Simulation summary

Within rev-vdW-DF2, CHCHCC adsorbed on Al/Ru-terminated RuAl(110) is found to have a nearest-neighbour C_ads–Ru_surf distance of 1.90 Å, a nearest-neighbour C_ads–Al_surf distance of 2.18 Å, a maximum C–C bond distance in the adsorbate of 1.44 Å and a r_max(C–H), adsorbate-internal bonds of 1.11 Å.
cyclo[CH2CHCHCHCHCH] adsorbed on Ru(0001) precovered with 5.9 Cl per nm² (1.02 nm² cell) was studied in rev-vdW-DF2, where its nearest-neighbour C_ads–Ru_surf distance equals 2.17 Å and its maximum C–C bond distance in the adsorbate equals 1.50 Å.